DFT results

initially bare Cu(111), then modified (added Cl: 9.1 per nm²), recoil ejection of CuCl from the surface, kick along the outward normal to the group CuCl as a whole with ligands that it shared with its neighbours, which has 9 Cu-Cu, 2 Cu-Cl and 2 Cl-Cu bonds to the surface and whose Cu lies 1.60 Å below the highest atom, 0.66 nm² cell at 0 K, one trajectory after a recoil of 5.297 eV
functional: r2SCAN molecular dynamics
instantaneous restoring force experienced by the CuCl moiety at time 16.43 fs: 2.00 eV/Å
instantaneous restoring force experienced by the CuCl moiety at time 33.85 fs: 1.64 eV/Å
instantaneous restoring force experienced by the CuCl moiety at time 54.49 fs: 0.53 eV/Å
instantaneous restoring force experienced by the CuCl moiety at time 76.49 fs: 0.62 eV/Å
instantaneous restoring force experienced by the CuCl moiety at time 97.16 fs: 1.10 eV/Å
instantaneous restoring force experienced by the CuCl moiety at time 120.81 fs: 1.09 eV/Å